Calculated properties

crystal  symmetry  case  method  remark  result
IrNi3Ge2Si2  Pm  -  PET-OMat-S (machine-learned potential)  -  average volume per atom 13.6 A^3/atom
cubic NiFe  Pm-3m, No. 221  -  PET-OMat-S (machine-learned potential)  without LO-TO splitting  highest phonon wavenumber at q = 0 (without LO–TO splitting) 223 cm⁻¹
Ga5AlP6  C222  -1.2% biaxial strain in the (001) plane  HSE06@PBE  -  theoretical Eg (direct) 2.329 eV
monoclinic HfZrCoP  P21/m, No. 11  uniaxial strain ∥ [100]: -2.25%, transverse dimensions constant  PBE  -  near-Fermi-level density of states (DOS, window half-width ≈ 0.2 eV) 0.822 states/eV per atom; E(ε) − E(0) 7.978 meV atom⁻¹; tension-positive uniaxial stress -6.817 GPa
tetragonal ordered In0.5Ga0.5P  P-4m2, No. 115  with the lattice vectors of InGaAs2  PBEsol  -  mean nearest-neighbour (NN) spacing 2.513 Å; ⟨dNN⟩ (P site, 4-fold coordination) 2.546 Å
Ge2Si3C3Sn2  P3m1  -  rVV10  -  formation energy 0.34 eV atom⁻¹
cubic CuRuCoNi  F-43m, No. 216  -  PBEsol  -  near-Fermi-level density of states (DOS, window half-width ≈ 0.2 eV) 1.424 states/eV per atom; average Fermi velocity 1.406 10⁵ m/s; largest atomic spin magnetic moment 1.854 μ_B
In3GaN4  Pm  -  mBJ  -  theoretical E_gap 1.11 eV
tetragonal V2AgO4  I41/amd, No. 141  ↑↓↑↓ spin stacking of (001) planes  PBE  -  calculated density 5.540 g/cm^3; mean nearest-neighbour (NN) spacing 2.010 Å
monoclinic VSnAs2Cl2  P2/m, No. 10  at a pressure of 2 GPa  rVV10  -  near-Fermi-level density of states (DOS, window half-width ≈ 0.2 eV) 0.543 states/eV per atom; spin polarization P close to the Fermi level 39.55 %; largest atomic spin magnetic moment 0.761 μ_B
monoclinic CdSnO2  P21/m, No. 11  -  HSE06@PBE  -  theoretical E_gap 1.21 eV
Pb2ZrTiO6  I4mm  -1% biaxial strain in the (001) plane  PET-OMAD-S (machine-learned potential)  -  E(ε) − E(0) 1.736 meV atom⁻¹; mean in-plane stress σ∥ (positive = tensile) -2.025 GPa